compound  case  theory  remark  result
a shorted capacitor of polar (Pca21) ZrO2 (111) between Ru(0001) electrodes  6 cation planes thick, hcp Ru strained to fit the film, abrupt single-domain model, polarization counted from cubic fluorite, with 1/2 N added for each outermost cation at its top interface, polarized toward the top interface, planes counted from the interface that the polarization points away from  r2SCAN+rVV10  not checked against measurements  N(E<sub>F</sub>) in cation plane 1 0.081 per eV per cation; N(E<sub>F</sub>) in cation plane 2 0.0044 per eV per cation; N(E<sub>F</sub>) in cation plane 3 0.00023 per eV per cation; N(E<sub>F</sub>) in cation plane 4 0.00017 per eV per cation; N(E<sub>F</sub>) in cation plane 5 0.0031 per eV per cation; N(E<sub>F</sub>) in cation plane 6 0.061 per eV per cation
IrO<sub>2</sub>(110)/BaTiO<sub>3</sub>(001)/IrO<sub>2</sub>(110) capacitor (P4mm film, O-terminated electrodes) under short-circuit conditions  11 cation planes thick, ending in TiO2, rutile IrO2 strained to fit the film, abrupt single-domain model, polarity named as it started, planes counted from the interface that the polarization points away from  r2SCAN+rVV10  not checked against measurements; the film didn't stay uniform, so its phase and any polarization are only the starting ones  N(E<sub>F</sub>) in cation plane 1 0.038 per eV per cation; N(E<sub>F</sub>) in cation plane 2 0.00079 per eV per cation; N(E<sub>F</sub>) in cation plane 3 0.00054 per eV per cation; N(E<sub>F</sub>) in cation plane 4 1.2e-05 per eV per cation; N(E<sub>F</sub>) in cation plane 5 3.2e-05 per eV per cation; N(E<sub>F</sub>) in cation plane 6 5.1e-07 per eV per cation
a shorted capacitor of tetragonal (P4mm) PbTiO3 (001) between SrO-ended SrRuO3(001) electrodes  17 cation planes thick, ending in TiO2, cubic perovskite SrRuO3 strained to fit the film, abrupt single-domain model, with Nb in place of all the outermost cations at its top interface, polarized away from the top interface, reached by spontaneous reversal from the opposite polarity, planes counted from the interface that the polarization points away from  r2SCAN+rVV10  not checked against measurements  N(E<sub>F</sub>) in cation plane 1 0.16 per eV per cation; N(E<sub>F</sub>) in cation plane 2 0.0011 per eV per cation; N(E<sub>F</sub>) in cation plane 3 0.00052 per eV per cation; N(E<sub>F</sub>) in cation plane 4 4.7e-05 per eV per cation; N(E<sub>F</sub>) in cation plane 5 0.00082 per eV per cation; N(E<sub>F</sub>) in cation plane 6 0.00011 per eV per cation
a shorted capacitor of polar (Pca21) Hf0.5Zr0.5O2 (001) between Ti-ended TiN(111) electrodes  8 cation planes thick, ordered alloy, rock-salt TiN strained to fit the film, abrupt single-domain model, polarization counted from cubic fluorite, with Hf in place of all the outermost cations at its top interface, polarized away from the top interface, planes counted from the interface that the polarization points away from  r2SCAN+rVV10  not checked against measurements; the film became distorted at an interface  N(E<sub>F</sub>) in cation plane 1 0.20 per eV per cation; N(E<sub>F</sub>) in cation plane 2 0.013 per eV per cation; N(E<sub>F</sub>) in cation plane 3 0.0016 per eV per cation; N(E<sub>F</sub>) in cation plane 4 0.00036 per eV per cation; N(E<sub>F</sub>) in cation plane 5 0.0016 per eV per cation; N(E<sub>F</sub>) in cation plane 6 0.019 per eV per cation
tetragonal (P4mm) PbTiO<sub>3</sub>(001) sandwiched between short-circuited Cr(001) electrodes  16 cation planes thick, ending in TiO2 below and PbO above, bcc Cr strained to fit the film, abrupt single-domain model, polarized toward the top interface, planes counted from the interface that the polarization points away from  r2SCAN+rVV10  not checked against measurements  N(E<sub>F</sub>) in cation plane 1 0.20 per eV per cation; N(E<sub>F</sub>) in cation plane 2 0.0046 per eV per cation; N(E<sub>F</sub>) in cation plane 3 0.0042 per eV per cation; N(E<sub>F</sub>) in cation plane 4 0.00012 per eV per cation; N(E<sub>F</sub>) in cation plane 5 0.00020 per eV per cation; N(E<sub>F</sub>) in cation plane 6 1.3e-05 per eV per cation
a shorted capacitor of polar (Pca21) HfO2 (111) between Pd(111) electrodes  6 cation planes thick, fcc Pd strained to fit the film, abrupt single-domain model, polarization counted from cubic fluorite, planes counted from the interface that the polarization points away from  r2SCAN+rVV10  not checked against measurements  N(E<sub>F</sub>) in cation plane 1 0.037 per eV per cation; N(E<sub>F</sub>) in cation plane 2 0.0023 per eV per cation; N(E<sub>F</sub>) in cation plane 3 0.00013 per eV per cation; N(E<sub>F</sub>) in cation plane 4 0.00014 per eV per cation; N(E<sub>F</sub>) in cation plane 5 0.0027 per eV per cation; N(E<sub>F</sub>) in cation plane 6 0.039 per eV per cation
short-circuited metal/ferroelectric/metal stack of wurtzite Al<sub>0.67</sub>Sc<sub>0.33</sub>N (0001) on Pt(111), topped by Au(111)  8 cation planes thick, ordered alloy with zigzag chains of the rarer cation, fcc Pt and fcc Au strained to fit the film, abrupt single-domain model, polarized toward the top interface, planes counted from the interface that the polarization points away from  r2SCAN+rVV10  not checked against measurements  N(E<sub>F</sub>) in cation plane 1 0.022 per eV per cation; N(E<sub>F</sub>) in cation plane 2 0.0032 per eV per cation; N(E<sub>F</sub>) in cation plane 3 0.00038 per eV per cation; N(E<sub>F</sub>) in cation plane 4 9.2e-05 per eV per cation; N(E<sub>F</sub>) in cation plane 5 0.00016 per eV per cation; N(E<sub>F</sub>) in cation plane 6 0.00065 per eV per cation
short-circuited Pt/o-Hf<sub>0.5</sub>Zr<sub>0.5</sub>O<sub>2</sub>/Pt heterostructure (polar Pca2_1 phase, all layers (111)-oriented)  6 cation planes thick, ordered alloy, fcc Pt strained to fit the film, abrupt single-domain model, polarization counted from cubic fluorite, polarized from bottom to top, with one O vacancy just above cation plane 5 from the bottom (by its place in the cubic fluorite), on a site that is fourfold in the bulk, one per 45 Å², neutral cell, planes counted from the interface that the polarization points away from  r2SCAN+rVV10  not checked against measurements; an electrode reconstructed  N(E<sub>F</sub>) in cation plane 1 0.033 per eV per cation; N(E<sub>F</sub>) in cation plane 2 0.0021 per eV per cation; N(E<sub>F</sub>) in cation plane 3 0.00014 per eV per cation; N(E<sub>F</sub>) in cation plane 4 0.00039 per eV per cation; N(E<sub>F</sub>) in cation plane 5 0.0052 per eV per cation; N(E<sub>F</sub>) in cation plane 6 0.065 per eV per cation
a shorted capacitor of polar (Pca21) Hf0.5Zr0.5O2 (001) between W(110) electrodes  8 cation planes thick, ordered alloy, bcc W strained to fit the film, single domain, polarization counted from cubic fluorite, with Ga in place of all the outermost cations and 1/2 O removed for each outermost cation at its top interface, polarized away from the top interface, planes counted from the interface that the polarization points away from  r2SCAN+rVV10  not checked against measurements; an interface reacted  N(E<sub>F</sub>) in cation plane 1 0.056 per eV per cation; N(E<sub>F</sub>) in cation plane 2 0.0063 per eV per cation; N(E<sub>F</sub>) in cation plane 3 0.00052 per eV per cation; N(E<sub>F</sub>) in cation plane 4 4e-05 per eV per cation; N(E<sub>F</sub>) in cation plane 5 5.4e-05 per eV per cation; N(E<sub>F</sub>) in cation plane 6 0.00067 per eV per cation
wurtzite-phase Zn<sub>0.67</sub>Mg<sub>0.33</sub>O (0001) layer between two grounded Al-terminated RuAl (001) contacts  film 8 cation planes thick, ordered alloy with zigzag chains of the rarer cation, CsCl-type RuAl electrodes strained to fit it, ideal sharp interfaces, uniformly polarized single domain, first plane at the interface the polarization points away from  r2SCAN+rVV10  not checked against measurements; the electrode is strained by up to 5.9%  N(E<sub>F</sub>) in cation plane 1 0.013 per eV per cation; N(E<sub>F</sub>) in cation plane 2 0.0047 per eV per cation; N(E<sub>F</sub>) in cation plane 3 0.0076 per eV per cation; N(E<sub>F</sub>) in cation plane 4 0.010 per eV per cation; N(E<sub>F</sub>) in cation plane 5 0.011 per eV per cation; N(E<sub>F</sub>) in cation plane 6 0.010 per eV per cation
t-phase (P42/nmc) Hf<sub>0.5</sub>Zr<sub>0.5</sub>O<sub>2</sub>(100) capacitor with shorted top and bottom Ni(001) electrodes  8 cation planes thick, ordered alloy, clamped to the polar phase's lattice, pseudocubic indices, fourfold axis in the plane along the polar phase's long axis, fcc Ni strained to fit the film, abrupt single-domain model, planes counted from an interface, mean of both sides  r2SCAN+rVV10  not checked against measurements  N(E<sub>F</sub>) in cation plane 1 0.078 per eV per cation; N(E<sub>F</sub>) in cation plane 2 0.0057 per eV per cation; N(E<sub>F</sub>) in cation plane 3 0.00060 per eV per cation; N(E<sub>F</sub>) in cation plane 4 7.8e-05 per eV per cation
zero-bias (short-circuit) wurtzite GaN(0001) capacitor with two NiO<sub>2</sub>-terminated LaNiO<sub>3</sub>(001) contacts  8 cation planes thick, cubic perovskite LaNiO3 strained to fit the film, single domain, planes counted from the interface that the polarization points away from  r2SCAN+rVV10  not checked against measurements; an electrode reconstructed; an interface reacted  N(E<sub>F</sub>) in cation plane 1 0.013 per eV per cation; N(E<sub>F</sub>) in cation plane 2 0.0022 per eV per cation; N(E<sub>F</sub>) in cation plane 3 0.00040 per eV per cation; N(E<sub>F</sub>) in cation plane 4 9.9e-05 per eV per cation; N(E<sub>F</sub>) in cation plane 5 0.00011 per eV per cation; N(E<sub>F</sub>) in cation plane 6 0.00058 per eV per cation